First-principles data

- LaHgBi (P4/nmm): optB86b-vdW density 9.82 g/cm^3, formation energy with respect to competing phases 68 meV per atom, density of states at the Fermi level 0.32 per eV per atom
- TiAl2Ge (Pmma): r2SCAN meta-GGA degree of elongation of the equilibrium particle shape 1.04, Wulff shape flatness 1.02, weighted surface energy γ̄ (Wulff shape) 1.01 J/m², ΔEf (5 nm particle) -0.133 eV atom⁻¹, sphericity of the Wulff shape 0.91
- (110) AsS3 surface (#199): r²SCAN+rVV10 surface energy 0.46 J/m²
- GaAlB2O6 (#148), point defect F_O: the study of a defect in DD-RSH-CAM (with r²SCAN's lattice and size correction) DD-RSH-CAM donor ionization energy 1.74 eV, defect acceptor ionization energy EA − EV from DD-RSH-CAM 7.37 eV, depth of the deepest CTL from the closest band edge (DD-RSH-CAM functional) 1.74 eV
- HfCa2O4 (#26), compare: mixture: RPBE against the same mixture relaxed again RPBE reaction energy for formation from the competing phases 28 meV per atom
- (132) VNbN3 surface (#63): r2SCAN meta-GGA workfunction 4.47 eV
- Al2Ni7O10 (#2): r²SCAN+U magnetic moment per atom 0.00 μB/atom
- P-phase NbNaO3 (#57): HSE06+D3 computed band gap Eg 3.95 eV [measured: band gap 3.4 eV (photoconductivity)]
- Ti2SnMo(PO4)6 (R3): r²SCAN+U+rVV10 heat of formation -2.49 eV atom⁻¹
- V5W15Mo2SnBi (I4mm): r2SCAN meta-GGA magnetic moment per atom 0.00 μB/atom
- LaP3O9 (#20): r2SCAN meta-GGA magnetic moment per atom 0.00 μB/atom
- (411) AlPt8 surface (#139): r2SCAN meta-GGA surface energy 1.86 J/m²